First-principles data

WRh3 (space group P63/mmc) was studied in r2SCAN meta-GGA, where its near-Fermi-level density of states (DOS, window half-width ≈ 0.4 eV) equals 0.684 states/eV per atom and its highest zone-center phonon frequency of the computed cell equals 250.9 cm^-1.
La2Rh4CuNiB2 (space group I4/mmm, No. 139) was studied in SevenNet-l3i5 (machine-learned potential), where its Hill shear modulus equals 33.19 GPa, its E_Hill equals 92.48 GPa, its elastic modulus C11 equals 194.9 GPa, its elastic modulus C12 equals 140.9 GPa, its elastic modulus C13 equals 102.6 GPa and its elastic modulus C33 equals 216.4 GPa.
Within MACE-MPA-0 (machine-learned potential), Ga5N2As3 (space group Imm2, No. 44) is found to have a ΔH_f of -0.19 eV atom⁻¹.
Within DFT-LDA, VZr2S6 (space group P-31m, No. 162) (remark: doubtful: it includes the strain energy of another functional's geometry) is found to have a ΔH_f of -1.37 eV atom⁻¹.